Computed values

| Crystal | Case | Theory | Remark | Stretched Ta-C bond length in the TS geometry (bond breaking) [angstrom] | Modulus of the imaginary harmonic frequency of the transition structure on a rigid slab [1/cm] | net adsorbate charge at the transition state from Bader analysis [e] | Zero-point vibrational energy correction to the forward reaction barrier [eV] |
|---|---|---|---|---|---|---|---|
| *Ta(CH3)3Cl2 decomposition to *Ta(CH3)2Cl2 + *CH3 over the Si-terminated (10-12) facet of TaSi2 already covered by 7.9 Cl adatoms per nm² | supercell area of 1.53 nm² | rev-vdW-DF2 | the surface itself rearranges; counts from the reactant's rearranged layer; the top may be too high, as its layer is in a higher form than the reactant's; may include a further rebuilding of the surface; DFT didn't follow the whole path | 2.29 | 28 | 0.19 | 0.01 |